1. NbPdGe [Pnma]: hybrid DFT (HSE06) density of states within about 0.4 eV of the Fermi level 0.428 states/eV per atom
2. FrCuAs [C2/m]: TM density of states within about 0.2 eV of the Fermi level 0.653 states/eV per atom
3. ScAg5 [P4/mmm]: hybrid DFT (HSE06) density of states within about 0.4 eV of the Fermi level 0.346 states/eV per atom
4. Mg4ZnNi3O8 [P-6m2]: DFT (r2SCAN) density 4.415 g/cm³, mean distance to the nearest neighbour 2.001 Å, lattice constant a 6.961 Å, lattice constant c 4.183 Å, mean distance from Zn to its 4 nearest neighbours 2.065 Å, mean distance from Ni to its 4 nearest neighbours 2.019 Å
5. BaPtBi [P-6m2], K-for-Ba substitution, 1 in every 8 substituted: SOGGA density of states within about 0.4 eV of the Fermi level 0.605 states/eV per atom
6. LiAuP2(010) slab [C2/m], d_slab = 14.5 Å: DFT (LDA) (remark: doubtful: it includes the strain energy of another functional's geometry) surface energy 1.08 J/m²
7. NiSiO3 [C2/c]: PET-OMat-S (machine-learned potential) (remark: without LO-TO splitting) highest zone-center phonon 1005 cm⁻¹
8. Zr2AuZn [I4/mmm], neutral Zr interstitial, 32-atom cell: hybrid DFT (HSE06) density of states within about 0.4 eV of the Fermi level 0.662 states/eV per atom
9. Mg6CoSn2 [P-62m]: EV93 density of states within about 0.4 eV of the Fermi level 0.464 states/eV per atom
10. Ni2AlP [P21/c], (010) surface, 5.4 Å film: r2SCAN+rVV10 (remark: doubtful: it includes the strain energy of another functional's geometry) surface energy 1.68 J/m²
11. Np2Ni2In(100) slab [P4/mbm], d_slab = 7.0 Å: DFT-PBEsol (remark: not the ground state) mean distance to the nearest neighbour 2.577 Å, distance between the film's outermost nuclei 5.487 Å, shortest distance between two atoms 2.485 Å
12. Mn4Co3Ni(100) slab [I4/mmm], d_slab = 4.0 Å: PET-OMat-S (machine-learned potential) surface energy 2.32 J/m²